Q: What does DFT (r2SCAN) give for (110) face of CsCl-type RuAl with an isolated Si adatom in each surface cell (simulation cell covering 101 Å² of surface)?
A: The mean Al-Si bond length between added atoms and the substrate is 2.74 Å and the mean Ru-Si bond length between added atoms and the substrate is 2.26 Å.